Simulation summary

r2SCAN run on a-InGaZnO4 (cooling rate 270 K/ps), O atom (bonded to 2 Ga; 3.09 Å from the defect) at an O vacancy (charge +2; the missing O was bonded to 2 In and 1 Zn; nearest metals Zn at 2.0 Å, In at 2.0 Å, In at 2.6 Å, Ga at 3.1 Å and Ga at 3.2 Å) (remark: not checked against measurements; a learned potential made the glass; without the cell's charged background, about 0.2 eV higher per unit of positive charge; with the core hole its sign may differ) finished: initial-state contribution to the O 1s binding energy shift from the average over O atoms in the defect-free film = -0.01 eV, change in the atom's initial-state O 1s binding energy on introducing the defect = 0.27 eV